crystal & space group & theory & result \\
\hline
TiOI & Pmmn & r²SCAN+U+rVV10 & average QTAIM charge of Ti 1.91 e; average QTAIM charge of O -1.36 e; average QTAIM charge of I -0.55 e \\
Na₂BaAs₄ & C2/c, no. 15 & DFT-HSE06 & calculated smallest direct band-gap energy Eg,dir 1.23 eV; calculated band gap with SOC 0.58 eV \\
lead sulphide & P6₃mc, no. 186 & r²SCAN+rVV10 & elastic stiffness constant C11 66.9 GPa; elastic stiffness constant C12 34.1 GPa; elastic stiffness constant C13 24.7 GPa; elastic stiffness constant C33 49.4 GPa; elastic stiffness constant C44 25.7 GPa \\
C12H12F5NO4Ti & P-1 & r²SCAN+rVV10 shifted to the HSE06 gap & refractive index n (λ → ∞) 1.72; ε∞ 2.95; index of refraction at 589 nm 1.75; long-wavelength Δn 0.185; optical anisotropy Δn (589 nm) 0.209; Abbe number 28 \\
FrNi(CO₃)₂ & R3̄, no. 148 & DFT-HSE06 & largest unsigned sphere-projected magnetic moment among nickel sites 1.58 μB \\
TlPb2PuCl8 & Pmmm & r²SCAN+rVV10 & volume per atom 28.3 Å^3/atom \\
La2IrAgAl & P21/m & DFT-r2SCAN & L* 77; CIELAB a* (+ red, − green) -1; CIELAB yellow-blue coordinate b* 4; chroma (C*ab) 4 \\
Co2Pt2O7 & Fd-3m & r²SCAN+U & average Bader volume of Co 9.2 Å^3; average Bader volume of Pt 12.2 Å^3; average Bader volume of O 10.2 Å^3 \\
Ni₂PtSn & P4/mmm, no. 123 & DFT-r2SCAN & modulus of rigidity 83.9 GPa; Young modulus 221 GPa; Poisson coefficient 0.31; D_calc 12.9 g/cm3; bulk modulus 198 GPa; AU 0.23 \\
GaAlTeS & P3m1 & r²SCAN+rVV10 & splitting of the top two valence bands 0.00 eV \\
CoNiSi₄ & R3̄m, no. 166 & DFT-r2SCAN & volume per atom 12.7 Å^3/atom \\
Ag₂AsS₃ & Imm2, no. 44 & DFT-r2SCAN & bulk modulus B 51 GPa \\